Simulation summary

## YCu4P2 (001) surface (space group P42/mnm), 3.7 Å slab
HSE06 results
remark: doubtful: it includes the strain energy of another functional's geometry
surface energy per unit area: 1.25 J m-2

## HgZn4SeTe4 (11-20) surface (space group R3m), 4.3 Å slab
PBEsol results
surface energy per unit area: 0.22 J m-2

## GdLa2O3 (10-10) surface (space group P-3m1), 9.2 Å slab
r2SCAN results
surface energy per unit area: 1.07 J m-2

## AgCuZn2 (100) surface (space group I-4m2), 7.4 Å slab
LDA results
remark: doubtful: it includes the strain energy of another functional's geometry
surface energy per unit area: 1.47 J m-2

## Sc2AuAl3 (10-10) surface (space group P63/mmc), 4.6 Å slab
r2SCAN+SOC results
remark: doubtful: it includes the strain energy of another functional's geometry
surface energy per unit area: 1.40 J m-2

## ScAu3 (100) surface (space group Pmmn), 9.6 Å slab
r2SCAN results
surface energy per unit area: 1.12 J m-2

## InSn (11-20) surface (space group P-6m2), 9.7 Å slab
HSE06 results
remark: doubtful: it includes the strain energy of another functional's geometry
surface energy per unit area: 0.40 J m-2

## ScHfP2 (10-10) surface (space group R-3m), 6.4 Å slab
MS0 results
remark: doubtful: it includes the strain energy of another functional's geometry
surface energy per unit area: 2.07 J m-2

## BeAs2 (space group P21/c), (100) surface, 8.4 Å film
r2SCAN results
surface energy per unit area: 0.58 J m-2

## K4H3F (100) surface (space group I4/mmm), 13.7 Å slab
r2SCAN results
surface energy per unit area: 0.17 J m-2

## NiO2F (110) surface (space group C2221), 11.9 Å slab
PBEsol results
surface energy per unit area: 0.76 J m-2

## PrSF (100) surface (space group P4/nmm), 3.9 Å slab
PBEsol results
surface energy per unit area: 0.58 J m-2

## In2ZrCl6 (001) surface (space group C2/m), 5.7 Å slab
PET-MAD-S 1.6 (machine-learned potential) results
remark: doubtful
surface energy per unit area: 0.02 J m-2

## SnPtO4 (010) surface (space group Cmmm), 9.9 Å slab
r2SCAN results
surface energy per unit area: 1.32 J m-2

## Mg2PdAu8 (001) surface (space group C2/m), 12.4 Å slab
EAM (force field) results
surface energy per unit area: 1.32 J m-2

## ScIn3GaN5 (11-20) surface (space group R3m), 5.2 Å slab
r2SCAN results
surface energy per unit area: 1.59 J m-2